Q: What does r²SCAN give for potassium red bronze (KMo3O9)?
A: The magnetization M is 0.0 μB per atom.

Task: estimate the r²SCAN result for CoPt3Si8 [Pm-3m, cubic].
Answer: magnetization M 0.0 μB per atom

Q: What does r2SCAN+rVV10 give for KPtIn3 [Pnma, orthorhombic]?
A: The magnetization M is 0.0 μB per atom.

Task: estimate the r²SCAN result for Ti7Ta(CO3)16 [P-1, triclinic] (remark: the magnetic order is undecided).
Answer: magnetization M 0.0 μB per atom

Q: What does r²SCAN give for WGe2 [P6_222, hexagonal]?
A: The magnetization M is 0.0 μB per atom.

Task: estimate the optB86b-vdW result for AsS2 [C2/m, monoclinic].
Answer: magnetization M 0.0 μB per atom

Task: estimate the r²SCAN result for Ni5InAl2 [I4/mmm, tetragonal].
Answer: magnetization M 0.0 μB per atom

Task: estimate the r²SCAN result for HoPt7 [Fm-3m] (remark: 4f moments left out).
Answer: magnetization M 0.0 μB per atom

Q: What does r2SCANh give for Zn15BeO16 [Cm, monoclinic]?
A: The magnetization M is 0.0 μB per atom.

Q: What does r²SCAN give for Sc4Ni3Ir [Pmmm, orthorhombic]?
A: The magnetization M is 0.0 μB per atom.

Q: What does r²SCAN give for HfMoC2 [R3m, rhombohedral]?
A: The magnetization M is 0.0 μB per atom.

Q: What does HSE give for SnGe2Si [I-42d]?
A: The magnetization M is 0.0 μB per atom.

Q: What does r2SCAN+rVV10 give for CrSb7As24Te48 [Cm, monoclinic] (remark: the magnetic order is undecided)?
A: The magnetization M is 0.0 μB per atom.

Q: What does GGA-PBEsol give for La17Sc6SbO36 [P1, triclinic]?
A: The magnetization M is 0.0 μB per atom.

Task: estimate the GGA-PBEsol result for A15 Mo3Os [Pm-3n, cubic].
Answer: magnetization M 0.0 μB per atom

Q: What does r²SCAN give for Bi31NiO32Se16 [P4mm, tetragonal] (remark: the magnetic order is undecided)?
A: The magnetization M is 0.0 μB per atom.

Q: What does HSE give for Ag2Zn(CO3)2 [R-3]?
A: The magnetization M is 0.0 μB per atom.

Task: estimate the r2SCAN+rVV10 result for TlGe3SbTe5 [R3m, rhombohedral].
Answer: magnetization M 0.0 μB per atom

Task: estimate the r2SCAN+rVV10 result for stannite-type Cu2CdSnS4.
Answer: magnetization M 0.0 μB per atom

Q: What does r²SCAN give for CuHg2AlTe4 [I-42m, tetragonal]?
A: The magnetization M is 0.0 μB per atom.

Task: estimate the r2SCAN+rVV10 result for Pt5Cd [Cmmm].
Answer: magnetization M 0.0 μB per atom

Task: estimate the r2SCAN+rVV10 result for SnS2 [Fd-3m, cubic].
Answer: magnetization M 0.0 μB per atom

Task: estimate the r2SCAN+rVV10 result for Y4ZrN5 [I4/m, tetragonal].
Answer: magnetization M 0.0 μB per atom

Q: What does r²SCAN give for Ce4Sb3 [I-43d, cubic] (remark: the magnetic order is undecided)?
A: The magnetization M is 1.0 μB per atom.

Task: estimate the r²SCAN result for Sr3Fe2TeO9 [C2/m, monoclinic].
Answer: magnetization M 0.0 μB per atom

Q: What does r2SCAN+rVV10 give for Ba3Au3Zn [C2/m, monoclinic]?
A: The magnetization M is 0.0 μB per atom.

Task: estimate the PBE0 result for Ag2CuPO4 [P1, triclinic].
Answer: magnetization M 0.0 μB per atom

Q: What does r2SCAN+rVV10 give for SrSc2O4 [Cmcm, orthorhombic]?
A: The magnetization M is 0.0 μB per atom.

Task: estimate the r2SCAN+rVV10 result for KLuO2 [R-3m, rhombohedral].
Answer: magnetization M 0.0 μB per atom

Task: estimate the r²SCAN result for cristobalite-type BAsO4 [I-4].
Answer: magnetization M 0.0 μB per atom

Task: estimate the r2SCANh result for BiCu4Al3(SO4)8 [C2/m, monoclinic].
Answer: magnetization M 0.0 μB per atom

Task: estimate the r²SCAN result for V5Ge3 [I4/mcm, tetragonal].
Answer: magnetization M 0.0 μB per atom